Simulation summary

| Crystal | Symmetry | System | Functional | Remark | log₁₀ ceq (dissolved Cl atoms per host atom, T = 100 °C) | log₁₀ ceq (dissolved Cl atoms per host atom, T = 400 °C) | log₁₀ ceq (dissolved Cl atoms per host atom, T = 800 °C) |
|---|---|---|---|---|---|---|---|
| cubic Ag | No. 225 | bound vacancy–chlorine pair, exposed to HCl and H₂ at 1 bar each, equilibrium vacancy population, compound formation suppressed | RPBE on rescaled r²SCAN geometries | not checked against measurements | -21.2 | -13.5 | -9.9 |
| orthorhombic Ni₂Si | No. 62 | interstitial Cl atom (Clᵢ), P_HCl = P_H₂ = 1 bar, solid solution only, compounds not considered | r2SCAN | not checked against measurements; the small cell strains the interstitial, raising its energy | -100.1 | -58.0 | -38.3 |
| cubic Fe | No. 229 | interstitial Cl atom (Clᵢ), 1 bar Cl₂ atmosphere, ferromagnetic host, assuming solid solution only with no compound formed | r²SCAN on rescaled RPBE geometries | not checked against measurements; the small cell strains the interstitial, raising its energy; this functional tends to overestimate metals' moments | -55.6 | -32.8 | -22.2 |
| hexagonal Hf | No. 194 | bound vacancy–chlorine pair, vacancies in thermal equilibrium, Cl₂ partial pressure of 1 bar, neglecting compound formation | r2SCAN | not checked against measurements | -12.9 | -8.8 | -6.9 |
| hexagonal ZrB₂ | No. 191 | interstitial Cl atom (Clᵢ), in equilibrium with Cl₂ at 1 bar, compound phases excluded | PBEsol on rescaled r²SCAN geometries | not checked against measurements | -150.9 | -85.9 | -55.7 |